Compound  Symmetry  System  Method  Result
SrScAs  P4/nmm, No. 129  neutral As vacancy (V_As), 48-atom supercell, referenced to the pure elements  DFT (r2SCAN)  formation energy 4.2 eV
Al  -  slab model of the (0001) surface, ~14 Å thick, outermost Al replaced by Ti  DFT (PBEsol)  electron work function 4.6 eV
FeNi5  Pmmm  (110) surface, 8.0 Å film  PET-OMat-S (machine-learned potential)  surface energy 2.0 J/m2
Ba2Ag5BiS6  C2/m, No. 12  As incorporated on the S sublattice (As_S) (next to 3 Ag, 2 Ba and 1 Bi), with 8.33% arsenic  DFT (PBEsol)  calculated max. energy gap near EF 0.857 eV; calculated energy gap between occupied and unoccupied states 0.000 eV
C40 CrSi2  -  Pd incorporated on the Si sublattice (Pd_Si), substituted fraction x = 1/18  DFT (r2SCAN)  cell length a 4.423 Å; c lattice constant 6.277 Å; average distance from the dopant site to its 10 nearest neighbors 2.545 Å; relative variation of the volume per atom 1.977 %
Ca2ZnO3  Cmc21, No. 36  -  hybrid DFT (HSE06)  calculated bandgap energy 4.1 eV
CoCuO3  R-3, No. 148  -  DFT (PBEsol)  B0 222 GPa
LaNiGe  P63/mmc  (11-20) surface, 4.1 Å film  hybrid DFT (HSE06)  electron work function 3.8 eV